orthorhombic Hf2RuSi2 (No. 71) / r2SCAN / states at the Fermi level 0.44 per eV per atom